Simulation summary

transition-state theory on optB88-vdW//r²SCAN+rVV10 predicts that trimethylindium adsorbed on a full inhibitor layer of (dimethylamino)trimethylsilane (bound by SiMe3(NMe2) + H* → SiC3H9* + C2H7N; 2.8 per nm²), less one molecule per cell, on a-SiO2 with an OH site density of 4.1 sites/nm² (supercell area of 1.45 nm²) (remark: not checked against measurements; one patch of a glass that a learned potential made; the slab has a lower form; with estimated vibrations) has a Arrhenius activation energy of molecular desorption (250 °C) of 0.74 eV, a log10 of the rate constant of molecular desorption in s⁻¹ (150 °C) of 10.4 and a log10 of the rate constant of molecular desorption in s⁻¹ (250 °C) of 12.1.

transition-state theory on ωB97M-V//r²SCAN+rVV10 gives Mo(CO)6 adsorbed on a full inhibitor layer of ethanethiol (bound by EtSH + OH* → C2H5S* + H2O; 4.5 per nm²), less one molecule per cell, on a-Al2O3 with an OH site density of 7.2 sites/nm² (supercell area of 1.11 nm²) (remark: not checked against measurements; one patch of a glass that a learned potential made; the slab has a lower form; with estimated vibrations) a Arrhenius activation energy of molecular desorption (250 °C) of 0.64 eV, a log10 of the rate constant of molecular desorption in s⁻¹ (150 °C) of 8.8, a log10 of the rate constant of molecular desorption in s⁻¹ (250 °C) of 10.3 and a log10 of the rate constant of molecular desorption in s⁻¹ (350 °C) of 11.2.

transition-state theory on rev-vdW-DF2//r²SCAN+rVV10 predicts that Mo(CO)6 adsorbed on a full inhibitor layer of CF3COOH (bound by CF3COOH + NH2* → C2O2F3* + NH3; 3.4 per nm²), less one molecule per cell, on amorphous Si3N4 with 4.3×10¹⁴ cm⁻² NH2 and 4.3×10¹⁴ cm⁻² NH (supercell area of 1.16 nm²) (remark: not checked against measurements; one patch of a glass that a learned potential made; the slab has a lower form; with estimated vibrations) has a Arrhenius activation energy of molecular desorption (250 °C) of 0.41 eV, a log10 of the rate constant of molecular desorption in s⁻¹ (150 °C) of 11.5, a log10 of the rate constant of molecular desorption in s⁻¹ (250 °C) of 12.4 and a log10 of the rate constant of molecular desorption in s⁻¹ (350 °C) of 13.1.

transition-state theory on optB88-vdW//r²SCAN+rVV10 gives methoxo(methyl)bis(methylcyclopentadienyl)hafnium adsorbed on a full inhibitor layer of trimethoxy(propyl)silane (bound by Si(nPr)(OMe)3 → SiC6H15O3* + ½ H2; 1.9 per nm²), less one molecule per cell, on clean Ru(0001) (supercell area of 1.57 nm²) (remark: not checked against measurements; with estimated vibrations) a Arrhenius activation energy of molecular desorption (250 °C) of 1.73 eV, a log10 of the rate constant of molecular desorption in s⁻¹ (150 °C) of 0.7, a log10 of the rate constant of molecular desorption in s⁻¹ (250 °C) of 4.7 and a log10 of the rate constant of molecular desorption in s⁻¹ (350 °C) of 7.3.

transition-state theory on optB88-vdW//r²SCAN+rVV10 gives tetraisopropoxohafnium adsorbed on a full inhibitor layer of bis(dimethylamino)dimethylsilane (bound by SiMe2(NMe2)2 → SiC4H12N* + C2H6N*; 1.3 per nm²) on bare W(110) (1.48 nm² cell) (remark: not checked against measurements; with estimated vibrations) a Arrhenius activation energy of molecular desorption (250 °C) of 1.10 eV, a log10 of the rate constant of molecular desorption in s⁻¹ (150 °C) of 6.8, a log10 of the rate constant of molecular desorption in s⁻¹ (250 °C) of 9.3 and a log10 of the rate constant of molecular desorption in s⁻¹ (350 °C) of 11.0.

transition-state theory on ωB97M-V//r²SCAN+rVV10 predicts that tetrakis(ethylmethylamido)hafnium adsorbed on a full inhibitor layer of trimethoxy(propyl)silane (bound by Si(nPr)(OMe)3 + H* → SiC5H13O2* + CH4O; 2.5 per nm²), less one molecule per cell, on amorphous HfO2 with 6.7 OH per nm² (1.19 nm² cell) (remark: not checked against measurements; crowded by its periodic images; one patch of a glass that a learned potential made; with estimated vibrations) has a Arrhenius activation energy of molecular desorption (250 °C) of 0.99 eV, a log10 of the rate constant of molecular desorption in s⁻¹ (150 °C) of 8.6, a log10 of the rate constant of molecular desorption in s⁻¹ (250 °C) of 10.9 and a log10 of the rate constant of molecular desorption in s⁻¹ (350 °C) of 12.4.